DFT results

With RPBE//r2SCAN+rVV10, we obtain for the reaction N2H4 → NHNH2* + H* (dissociative adsorption) on bare monoclinic HfO2(-111) (1.31 nm² cell) (remark: not checked against measurements) a reactant adsorption energy (negative if bound) of -0.95 eV, an energy of reaction from isolated reactants to product of -0.15 eV and a ΔE from the isolated reactants to the product at the lowest-energy site found of -0.70 eV. With rev-vdW-DF2, we obtain for the reaction Hf(HN(CH3)2)(N(CH3)2)2N* → Hf(N(CH3)2)2N* + HN(CH3)2* on Hf/N-terminated HfN(100) (remark: this method missed its lab check; no saddle, and the path may rise further) an Ea along the proposed path (from the adsorbed reactant) of 0.98 eV. With rev-vdW-DF2, we obtain for CH3 adsorbed on Si-terminated PtSi(011) (axes b < a < c) precovered with 5.1 F per nm² (1.58 nm² cell) (remark: this method missed its lab check on clean surfaces; the surface itself rearranges; the layer rearranges into a higher form than its reference, and a lower one may exist) an Ead (negative = bound) of -2.14 eV and a weakening of adsorption relative to the clean surface (positive if weaker) of 0.88 eV. With r2SCAN+rVV10, we obtain for Ba-Ta co-doped m-HfO2 (P21/c), 3.12 cat% Ba and 6.25 cat% Ta (stress-free, one quasi-random Hf29Ta2BaO64 cell) a mass per unit volume of 10.074 g cm⁻³ and an effective IR-active phonon frequency of 333 cm-1. With DD-r2SCAN, we obtain for Be on Si's site next to P on C's site in 4H-SiC (P63mc) (in its lowest form at each charge) (remark: not checked against measurements) an Ω_rel at q = 0 of 8.0 Å^3, a dE_f/dε for biaxial strain in the (001) plane, tension positive, q = 0 of -175 meV/%, a strain sensitivity of the defect formation energy under [100] uniaxial tensile stress, signed minimum over orientations (q = 0) of -125 meV/% and a strain derivative of the defect formation energy for uniaxial stress along [100] (tensile strain positive), charge state 0, maximum over defect orientations of -42 meV/%. Calculations on the Rh(CH2CHCH2)(CO)2* + H* → Rh(CO)2* + CH3CHCH2* step on the (100) surface of Rh with rev-vdW-DF2 (remark: this method puts whole depositions too far uphill) yield a ΔE of reaction with adsorbates at infinite separation of 0.05 eV. With rev-vdW-DF2, we obtain for an ordered monolayer of the phosphonic acid C11H25O4P (R-PO(OH)2 → RPO3H* + ½ H2, R = 11-hydroxyundecyl) on bare Ni(111) (3.85 molecules per nm², 1 per cell) (remark: this kind of calculation missed its lab check; such changes were mostly too negative) a Φ_coated − Φ_uncoated of -1.66 eV. Calculations on S substituting for O (SO) in rutile tin dioxide (P4_2/mnm) (in its lowest form at each charge) with HSE06 (remark: not checked against measurements) yield a hydrostatic strain-induced shift in formation energy for charge state q = 0 at ΔV/V = -1.5% of 253 meV, a hydrostatic strain-induced shift in formation energy for charge state q = 0 at ΔV/V = +1.5% of -247 meV, a formation energy at -2% (001) biaxial strain relative to the unstrained crystal, q = 0 of 421 meV, a formation energy at +2% (001) biaxial strain relative to the unstrained crystal, q = 0 of -397 meV, a change in defect formation energy at -1% strain under uniaxial stress along [100] for charge state 0, most favorable orientation of 20 meV and a change in defect formation energy at +1% strain under uniaxial stress along [100] for charge state 0, most favorable orientation of -66 meV. Calculations on ZnSe (space group F-43m) doped with N to 1.4×10²¹ cm⁻³ (6.25% substitution of Se) (periodic array of neutral dopants, at the undoped r2SCAN lattice) with r2SCAN (remark: not checked against measurements) yield a spin–orbit coupling (SOC) contribution to the depth of EF below the valence band top for the pure host with rigid bands at the same hole density of 0.102 eV. Calculations on the addition channel of the gas-phase MoO2Br2 + H2S reaction leading to MoO(OH)(SH)Br2 with r2SCAN-D4//ωB97X-D3(BJ) (remark: not checked against measurements) yield a ΔH‡(298 K) relative to separated reactants on the singlet surface of 67.1 kJ/mol. Calculations on the Si-B pair (SiAl–BAl) in wurtzite aluminum nitride (charge 0, spin 1/2, about C1 symmetry, nucleus: Al with 4 N at 1.88 to 1.93 Å, 2.48 Å from the atom with the most spin) with r2SCAN on HSE06 geometries (remark: the isotropic part lacks core polarization) yield an isotropic hyperfine parameter a for ²⁷Al of -12.1 MHz and a b(²⁷Al) = (A∥ − A_iso)/2 of 5.49 MHz. With HSE06, we obtain for an added O atom (bonded to 1 O at 1.32 Å and 1 Hf at 2.42 Å with an angle of 70°; 0.6 Å into the amorphous HfO2 from the interface) at interstitial O (charge +1; spin moment 1 μB; 0.6 Å into the amorphous HfO2 from the interface) in a stack of non-crystalline HfO2 layer over a non-crystalline SiO2 underlayer (remark: one small model of the interface; a lower structure may be missing) an IAO-derived net atomic charge q(O) in the ground state of -0.11 e.